Calculated properties

DFT (LDA) gives double perovskite Ba2ScTaO6 (Fm-3m) a mean atomic volume of 13 Å^3/atom.
DFT-PBEsol gives TaNbN2 (P3m1) a C33 of 673.3 GPa, a C44 of 220.1 GPa and a polycrystalline Poisson's ratio ν (Hill average) of 0.241.